Computed values

1. 3C-SiC(001)-2×1, otherwise covered with H, reaction SiH2Cl2(g) → SiH2Cl* + Cl* (dissociative adsorption) at the two atoms of one dimer (bare Si and bare Si), in-plane supercell area 1.52 nm²: r2SCAN+rVV10 Si-Si bond length of the newly formed bond in the product 2.40 angstrom, new Cl-Si bond length in the product 2.06 angstrom